Calculated properties

MgO [Fm-3m], B on Mg's site next to F on O's site, charge +2, Cs symmetry, atom: the defect's F, with 5 Mg as neighbours by r2SCAN => largest eigenvalue of the on-site force-constant matrix (all other atoms held fixed) 7.34 eV/Å², on-site force constant along the intermediate principal axis (all other atoms fixed) 6.27 eV/Å², smallest eigenvalue of the on-site force-constant matrix with all other atoms held fixed 6.11 eV/Å²
hexagonal GaN, (V_Ga + F_N) complex, charge +1, Cs symmetry, atom: the defect's F, with 3 Ga as neighbours by r2SCAN (remark: the ground state's spin is unsure) => largest eigenvalue of the on-site force-constant matrix (all other atoms held fixed) 6.22 eV/Å², on-site force constant along the intermediate principal axis (all other atoms fixed) 5.58 eV/Å², smallest eigenvalue of the on-site force-constant matrix with all other atoms held fixed 3.75 eV/Å²